{"formula": "ottemannite (Sn2S3)", "sg": "Pnma", "case": "+1% uniaxial strain along [010]", "xc": "PBEsol0", "remark": "without LO-TO splitting", "maximum zone-center phonon frequency (no LO-TO splitting) [cm⁻¹]": 334}
{"formula": "ScAu2Sb", "sg": "I4/mmm", "xc": "PET-MAD-S 1.6 (machine-learned potential)", "average volume per atom [Å^3/atom]": 19.7}